First-principles data

In experiments on NbS2 (phase not stated), the formation enthalpy is -356 kJ/mol, or -1.23 eV/atom (298.15 K).
Task: estimate the r2SCAN+rVV10 result for NbS2 (space group Cmcm).
Answer: heat of formation -1.2 eV per atom

Task: estimate the r2SCAN+U+rVV10 result for MoHC₂O₃Cl₆ (space group P1̄, No. 2).
Answer: heat of formation -0.9 eV per atom

Q: What does r2SCAN give for Ag₅Se₂F (space group Cm, No. 8)?
A: The heat of formation is -0.4 eV per atom.

Task: estimate the r2SCAN result for In₂Zr₂Mg (space group P4/mbm, No. 127).
Answer: heat of formation -0.3 eV per atom

Task: estimate the r2SCAN+rVV10 result for In₂Li₂SiSe₆ (space group Cc, No. 9).
Answer: heat of formation -0.9 eV per atom

Task: estimate the r2SCAN result for Sn₆Fe₆Zr (space group P6/mmm, No. 191).
Answer: heat of formation 0.0 eV per atom

Q: What does r2SCAN+rVV10 give for K3Ce2TmS6 (space group C2/m)?
A: The heat of formation is -2.2 eV per atom.

Q: What does r2SCAN give for Ru₂LaP (space group Cmcm, No. 63)?
A: The heat of formation is -0.8 eV per atom.

Q: What does r2SCAN+rVV10 give for Np₃InNa₂Te₆ (space group C2/m, No. 12)?
A: The heat of formation is -1.2 eV per atom.

Task: estimate the r2SCAN+U+rVV10 result for MnAgNa₂Br₆ (space group P1, No. 1).
Answer: heat of formation -1.2 eV per atom

Q: What does r2SCAN+U give for Cu₃KP₃O₈F₆ (space group C2/c, No. 15)?
A: The heat of formation is -2.2 eV per atom.

Task: estimate the r2SCAN+rVV10 result for TlKAsSe₃ (space group Pmmn, No. 59).
Answer: heat of formation -0.6 eV per atom

Q: What does r2SCAN give for NpCe₂Sr₃N₆ (space group C2/m, No. 12)?
A: The heat of formation is -1.4 eV per atom.

Q: What does r2SCAN give for Zn₆Au₁₂Mg (space group R3̄, No. 148)?
A: The heat of formation is -0.2 eV per atom.

Q: What does r2SCAN+rVV10 give for N₂H₈PtI₆ (space group Fm3̄m, No. 225)?
A: The heat of formation is -0.4 eV per atom.

Task: estimate the r2SCAN result for ordered Ca₂Mg₀.₅Zn₀.₅Ga (space group R3̄m, No. 166).
Answer: heat of formation -0.3 eV per atom

Task: estimate the r2SCAN result for Al₃NiEr₃Ge₂ (space group P6̄2m, No. 189).
Answer: heat of formation -0.8 eV per atom

Task: estimate the r2SCAN result for Ag₂Mg₅ (space group Ibam, No. 72).
Answer: heat of formation -0.1 eV per atom

Q: What does r2SCAN+rVV10 give for AuAgBaSb₂ (space group P4/nmm, No. 129)?
A: The heat of formation is -0.6 eV per atom.

Task: estimate the r2SCAN result for Sn₄Cu₃PtCa₂ (space group P4̄m2, No. 115).
Answer: heat of formation -0.4 eV per atom

Q: What does r2SCAN+U give for CaFe₃Si₂O₉H (space group Pnma, No. 62)?
A: The heat of formation is -2.4 eV per atom.

Q: What does r2SCAN give for Al₂Pt₉Fe (space group P4/mmm, No. 123)?
A: The heat of formation is -0.6 eV per atom.

Task: estimate the r2SCAN+rVV10 result for VCs₃O₃S (space group P2₁/m, No. 11).
Answer: heat of formation -2.2 eV per atom

Q: What does r2SCAN+rVV10 give for silver mercury iodide (Ag₂HgI₄) (space group P4̄2m, No. 111)?
A: The heat of formation is -0.3 eV per atom.

Q: What does r2SCAN give for SrLiN (space group Pnma, No. 62)?
A: The heat of formation is -0.6 eV per atom.

Q: What does r2SCAN give for ZnMg₅ (space group P4/mmm, No. 123)?
A: The heat of formation is 0.0 eV per atom.

Task: estimate the r2SCAN result for AgPd₂RhSc₄ (space group R3̄m, No. 166).
Answer: heat of formation -0.8 eV per atom

Task: estimate the r2SCAN+U result for CuRh3O6 (space group Cmmm).
Answer: heat of formation -0.9 eV per atom

Q: What does r2SCAN give for Ni₄Mg₅La₉ (space group P4/mmm, No. 123)?
A: The heat of formation is -0.2 eV per atom.

Task: estimate the r2SCAN result for Y8PtAg2 (space group C2/m).
Answer: heat of formation -0.3 eV per atom

Q: What does r2SCAN give for BaNi2InSn (space group P4/nmm)?
A: The heat of formation is -0.3 eV per atom.

Q: What does r2SCAN+rVV10 give for CrAsS3 (space group Pnma)?
A: The heat of formation is -0.6 eV per atom.